Crystal  Space group  Case  Method  Phonon mean free path at 10% cumulative thermal conductivity [nm]  Phonon mean free path at 50% cumulative thermal conductivity [nm]  Phonon mean free path at 90% cumulative thermal conductivity [nm]
cubic diamond (carbon)  -  at 300 K within the relaxation time approximation  PBEsol (partly with r2SCAN force constants) + Boltzmann transport (3- and 4-phonon and isotope scattering)  240  530  14000
cubic BAs  F-43m  300 K, relaxation-time approximation  PBEsol (partly with r2SCAN force constants) + Boltzmann transport (3- and 4-phonon and isotope scattering)  430  850  1600
rutile tin dioxide  P42/mnm, No. 136  at 300 K within the relaxation time approximation  PBEsol (partly with r2SCAN force constants) + Boltzmann transport (3- and 4-phonon and isotope scattering)  11  67  1100